Simulation summary

Ta2CSb2 [R-3m]; r2SCAN+rVV10; N(E$_F$) 0.42 per eV per atom
PdRu$_2$Ta [P4/mmm, no. 123]; r2SCAN meta-GGA; N(E$_F$) 0.70 per eV per atom
Zn$_2$PtNi [Fm$\bar{3}$m, no. 225]; r2SCAN meta-GGA; N(E$_F$) 0.38 per eV per atom
Zn$_2$RuSc$_8$ [C2/m, no. 12]; r2SCAN meta-GGA; N(E$_F$) 0.55 per eV per atom